Q: What does DFT (r2SCAN) give for W₇Co₆ intermetallic (R3̄m, rhombohedral) (biaxially strained by +1.2% in the (101̄0) plane)?
A: The strain normal to the (10-10) plane is -1.103 %.